MgAu₂O₄ (magnesium gold oxide) (space group C2/c, no. 15), neutral gold-on-magnesium antisite defect, relative to the pure elements, supercell of 28 atoms; DFT-r2SCAN; ΔEf 6.60 eV
MgZn₆O₇ (magnesium zinc oxide) (space group Cm, no. 8), neutral zinc-site vacancy (site 4 of 6), relative to the pure elements, supercell of 28 atoms; DFT-PBEsol; ΔEf 5.59 eV
intermetallic MgPd₂Ga (space group P4/mmm, no. 123), neutral gallium-on-palladium antisite defect, relative to the pure elements, supercell of 32 atoms; r²SCAN+rVV10; ΔEf 1.29 eV
YScN2 (space group C2), neutral Sc vacancy (site 3 of 3), 36-atom cell, from the pure elements; DFT-HSE06 (remark: doubtful: it includes the strain energy of another functional's geometry); ΔEf 10.38 eV
UAuCu4 (space group F-43m), neutral U-on-Au antisite, 24-atom cell, from the pure elements; DFT-r2SCAN (remark: not the ground state; doubtful: it includes the strain energy of another functional's geometry); ΔEf 0.07 eV
CrTiWN₃ (chromium titanium tungsten nitride) (space group P3m1, no. 156), neutral chromium-on-tungsten antisite defect, relative to the pure elements, supercell of 24 atoms; vdW-DF2 (remark: doubtful: it includes the strain energy of another functional's geometry); ΔEf -0.70 eV
Sr2Ru3O8 (space group C2/m), neutral Ru vacancy (site 1 of 2), 26-atom cell, from the pure elements; DFT-r2SCAN; ΔEf 3.34 eV
intermetallic ScHfGa₆ (space group P4/mmm, no. 123), neutral gallium-site vacancy (next to 8 Ga and 4 Sc), relative to the pure elements, supercell of 32 atoms; r²SCAN+SOC (remark: doubtful: it includes the strain energy of another functional's geometry); ΔEf 0.56 eV
Ti5Co (space group P63/mmc), neutral Co vacancy, 36-atom cell, Ti-rich; MS0 (remark: doubtful: it includes the strain energy of another functional's geometry); ΔEf 1.27 eV
intermetallic RuPt₂Ni₂Al₅ (space group P4mm, no. 99), neutral platinum-site vacancy (next to 8 Al, 1 Ni, 4 Pt and 1 Ru), relative to the pure elements, supercell of 40 atoms; DFT-PBEsol; ΔEf 1.93 eV
Hf2Ni3CuAl2 (space group P3m1), neutral Ni interstitial, 32-atom cell, from the pure elements; DFT-HSE06 (remark: doubtful: it includes the strain energy of another functional's geometry); ΔEf 0.34 eV
intermetallic Fe₂ZnAl (space group P4/mmm, no. 123), neutral zinc-on-iron antisite defect, relative to the pure elements, supercell of 32 atoms; PET-OMat-S (machine-learned potential); ΔEf 0.35 eV
intermetallic Fe₄Pt₅Ni₄ (space group P-1, no. 2), neutral nickel-on-platinum antisite defect (next to 4 Fe and 8 Pt), relative to the pure elements, supercell of 26 atoms; DFT-PBEsol; ΔEf -0.01 eV
diyttrium triselenide (Y₂Se₃) (space group C2/m, no. 12), neutral selenium-site vacancy (site 1 of 2), 30-atom host supercell, Y-rich regime; PET-OMat-S (machine-learned potential); ΔEf 0.63 eV
RuCo2Ni (space group P4/mmm), neutral O interstitial, 32-atom cell, from the pure elements; DFT-r2SCAN; ΔEf -0.26 eV
intermetallic RhCoZnGa (space group F-43m, no. 216), neutral gallium-on-rhodium antisite defect, relative to the pure elements, supercell of 32 atoms; SOGGA11 (remark: doubtful); ΔEf 1.40 eV
intermetallic SrRuIrGa₂ (space group I-4m2, no. 119), neutral ruthenium-on-iridium antisite defect, relative to the pure elements, supercell of 25 atoms; DFT-PBEsol; ΔEf 0.98 eV
KIO3 (space group R3), neutral K vacancy (12-fold site), 40-atom cell, from the pure elements; WC (remark: doubtful: it includes the strain energy of another functional's geometry); ΔEf 5.07 eV
ScPt5Si (space group P4/mmm), neutral Pt vacancy (11-fold site), 28-atom cell, from the pure elements; MACE-MPA-0 (machine-learned potential); ΔEf 1.73 eV
Si₈CGe₇ (space group Cm, no. 8), neutral hydrogen interstitial, relative to the pure elements, supercell of 32 atoms; DFT-PBEsol; ΔEf 1.07 eV
CdRhF₆ (cadmium rhodium fluoride) (space group R-3, no. 148), neutral rhodium-site vacancy, relative to the pure elements, supercell of 32 atoms; DFT-PBEsol; ΔEf 9.36 eV
potassium tetrafluoropalladate(II) (K₂PdF₄) (space group P4/mmm, no. 123), neutral potassium-site vacancy, relative to the pure elements, supercell of 28 atoms; DFT-PBEsol; ΔEf 4.27 eV
Ti3GeO8 (space group P2), neutral Ge-on-Ti antisite (site 3 of 3), 24-atom cell, from the pure elements; DFT-PBEsol; ΔEf 4.44 eV
Nb₂SC MAX phase (space group P6₃/mmc, no. 194), neutral nitrogen interstitial, relative to the pure elements, supercell of 32 atoms; rSCAN (remark: doubtful: it includes the strain energy of another functional's geometry); ΔEf 2.68 eV